r2SCAN+rVV10 predicts that CaLa₄As₅ (space group Immm, #71) has an average QTAIM charge of Ca of 1.45 e, an average QTAIM charge of La of 1.66 e and an average QTAIM charge of As of -1.62 e.

r2SCAN predicts that Bi₂S₆O₂₁ (space group P1̄, #2) has an average QTAIM charge of Bi of 2.31 e, an average QTAIM charge of S of 4.01 e and an average QTAIM charge of O of -1.37 e.